DFT results

| Crystal | Space group | System | Theory | Remark | Result |
|---|---|---|---|---|---|
| (010) MgHg$_{2}$SSe$_{2}$ surface | No. 36 | slab thickness = 7.3 Å | DFT (r2SCAN) | - | calculated E$_{gap}$ 1.57 eV |
| Pd$_{2}$InS$_{3}$ | No. 164 | S-site C, 1-in-18 replacement | DFT (PBEsol) | - | electronic density of states near the Fermi level (within about 0.4 eV) 0.343 states/eV per atom |
| beta-Y$_{2}$Si$_{2}$O$_{7}$ | - | Y-site Mn, 1-in-6 replacement | r²SCAN+rVV10 | - | calculated highest occupied to lowest unoccupied eigenvalue gap 1.121 eV |
| AuCu$_{2}$ | No. 194 | - | DFT (r2SCAN) | - | electronic density of states near the Fermi level (within about 0.4 eV) 0.300 states/eV per atom |
| ZnRu7Si8 | Fd-3m | far pair | hybrid DFT (HSE06) | doubtful: it includes the strain energy of another functional's geometry | binding energy E$_{b}$ of the defect pair (negative for attraction) -0.109 eV |
| SrY$_{2}$F$_{8}$ | No. 123 | neutral F monovacancy, 33 atoms/cell | DFT (PBEsol) | - | calculated largest energy gap near the Fermi level 5.335 eV; calculated highest occupied to lowest unoccupied eigenvalue gap 0.764 eV |
| Mn$_{2}$TiS$_{4}$ | No. 8 | - | DFT (PBEsol) | - | lowest zone-center optical phonon frequency (negative if imaginary) 168.6 cm-1 |
| (11-20) YCu$_{2}$As$_{2}$ surface | No. 164 | slab thickness = 8.1 Å | hybrid DFT (HSE06) | - | calculated E$_{gap}$ 0.00 eV |
| (010) Y$_{6}$Rh$_{5}$Cu surface | No. 65 | slab thickness = 7.2 Å | DFT (r2SCAN) | - | workfunction 3.55 eV |
| Sc3CoAg2 | Cmmm | - | MS-B86bl | - | electronic density of states near the Fermi level (within about 0.4 eV) 0.721 states/eV per atom |
| Nb2C | P-3m1 | Mn substituting for Nb, 1 in 18 | DFT (PBEsol) | - | substitution energy 1.28 eV |
| Rh$_{8}$Pt | No. 139 | - | DFT (PBEsol) | - | electronic density of states near the Fermi level (within about 0.2 eV) 1.360 states/eV per atom; shear modulus (VRH average) 167.3 GPa; isotropic Young's modulus in the Voigt–Reuss–Hill (VRH) scheme 422.3 GPa; elastic stiffness constant C$_{11}$ 539.5 GPa; elastic stiffness constant C$_{12}$ 136.4 GPa; elastic stiffness constant C$_{13}$ 211.8 GPa |
| ScZrIn | No. 194 | - | PET-OMat-S (machine-learned potential) | - | elastic stiffness constant C$_{44}$ 40.70 GPa; Poisson's ratio from the Hill-averaged bulk and shear moduli 0.290; longitudinal wave speed c$_{L}$ in a polycrystal 4.478 km s⁻¹; v$_{t}$ (polycrystal) 2.435 km s⁻¹; Debye temperature Θ$_{D}$ from the average sound velocity 285.7 K |
| (010) Mo$_{2}$RuTe$_{4}$ surface | No. 2 | slab thickness = 13.9 Å | DFT (r2SCAN) | - | calculated E$_{gap}$ 0.41 eV |
| RhPdAs | No. 129 | - | r²SCAN+D3(BJ)-ATM | - | electronic density of states near the Fermi level (within about 0.2 eV) 0.143 states/eV per atom |
| MgV$_{2}$Ir$_{3}$ | No. 123 | - | DFT (r2SCAN) | - | mean atomic volume 14.2 Å^3/atom |
| Sr$_{3}$PtGa$_{3}$Ge$_{2}$ | No. 189 | - | DFT (r2SCAN) | - | E$_{f}$ -0.64 eV per atom |
| (100) RbNa$_{2}$AuO$_{2}$ surface | No. 58 | slab thickness = 11.2 Å | HISS+SOC | - | calculated E$_{gap}$ 2.77 eV |
| ordered ZrW$_{0.5}$Mo$_{0.5}$Cr | No. 12 | - | TM | - | mean atomic volume 16.5 Å^3/atom |
| 8H-ZnS | - | Zn-site Ru (site 2 of 4), 1-in-24 replacement | DFT (r2SCAN) | - | a 3.806 Å; c 24.97 Å; avg. dopant–NN distance (4 neighbors) 2.339 Å; ΔV$_{atom}$/V$_{atom}$ 0.066 % |
| NbBr$_{2}$I$_{2}$ | No. 71 | - | optB88-vdW | - | calculated largest energy gap near the Fermi level 0.832 eV; calculated highest occupied to lowest unoccupied eigenvalue gap 0.832 eV |
| Mn$_{4}$RhAu$_{3}$Sb$_{4}$ | No. 215 | - | DFT (PBEsol) | - | net magnetization 1.50 Bohr magnetons per atom |
| TiPtO$_{4}$ | No. 109 | O-site P (next to 2 Pt and 1 Ti), 1-in-24 replacement | optB86b-vdW | - | net spin magnetic moment per cell 0.907 Bohr magnetons; largest on-site spin moment 0.248 Bohr magnetons |
| (100) CaPdBN surface | No. 129 | slab thickness = 9.3 Å | HISS | - | electron affinity 2.80 eV |
| NbWCo4 | P-3m1 | - | WC | - | electronic density of states near the Fermi level (within about 0.4 eV) 1.494 states/eV per atom |
| Hf5Nb3CN7 | Pm | - | vdW-DF-cx | - | electronic density of states near the Fermi level (within about 0.4 eV) 0.380 states/eV per atom |
| Mg$_{2}$PtSn | No. 194 | - | hybrid DFT (HSE06) | doubtful: it includes the strain energy of another functional's geometry | E$_{f}$ -0.66 eV per atom |
| (001) ScW surface | No. 129 | slab thickness = 15.0 Å | DFT (r2SCAN) | - | workfunction 3.00 eV |
| In4GaTe5 | Immm | (100) surface, 8.6 Å film | hybrid DFT (HSE06) | doubtful: it includes the strain energy of another functional's geometry | surface energy per unit area 0.28 J/m² |
| SbGaO$_{3}$ | No. 8 | - | DFT (PBEsol) | - | mean atomic volume 12.9 Å^3/atom |
| (010) MgZn$_{2}$O$_{3}$ surface | No. 9 | slab thickness = 4.8 Å | hybrid DFT (HSE06) | - | mean NN distance 1.891 Å; film thickness (nucleus to nucleus) 3.193 Å; shortest interatomic distance 1.849 Å |
| ZrNb$_{2}$CN$_{2}$ | No. 164 | Zr-site Pb, 1-in-4 replacement | mBEEF | doubtful: it includes the strain energy of another functional's geometry | substitution energy 6.60 eV |